First-principles data

anatase (TiO2), Mg incorporated on the Ti sublattice paired with N incorporated on the O sublattice, charge 0, spin 1/2, about Cs symmetry, nucleus: Mg with 5 O at 1.95 to 2.09 Å, part of the defect, 2.71 Å from the atom with the most spin / DD-PBE0 on HSE06 geometries (remark: the isotropic part lacks core polarization) / isotropic ²⁵Mg hyperfine coupling a: 0.11 MHz / axial ²⁵Mg hyperfine coupling b (A∥ = a + 2b): -0.15 MHz
m-HfO2, Mg incorporated on the Hf sublattice paired with Nb incorporated on the Hf sublattice, charge -2, spin 1/2, about C1 symmetry, nucleus: Mg with 6 O at 2.05 to 2.28 Å, part of the defect, 3.78 Å from the atom with the most spin / HSE06 (remark: the isotropic part lacks core polarization) / isotropic ²⁵Mg hyperfine coupling a: -0.99 MHz / axial ²⁵Mg hyperfine coupling b (A∥ = a + 2b): -0.14 MHz
h-BN, Mg incorporated on the B sublattice paired with O incorporated on the N sublattice, at the measured lattice, charge +1, spin 1/2, about Cs symmetry, nucleus: Mg with 1 O at 1.95 Å and 3 N at 1.95 to 2.12 Å, part of the defect, 1.95 Å from the atom with the most spin / DD-PBE0 on HSE06 geometries (remark: the isotropic part lacks core polarization) / isotropic ²⁵Mg hyperfine coupling a: 10.6 MHz / axial ²⁵Mg hyperfine coupling b (A∥ = a + 2b): -0.66 MHz
beta-Ga2O3 in C2/m, Hf on Ga's site next to Mg on Ga's site, charge +1, spin 1/2, on the Ga site with 6 O at a mean 2.00 Å and the Ga site with 6 O at a mean 2.00 Å, about C1 symmetry, nucleus: Mg with 6 O at 1.98 to 2.12 Å, part of the defect, 2.12 Å from the atom with the most spin / HSE06 (remark: the isotropic part lacks core polarization) / isotropic ²⁵Mg hyperfine coupling a: 2.11 MHz / axial ²⁵Mg hyperfine coupling b (A∥ = a + 2b): -0.29 MHz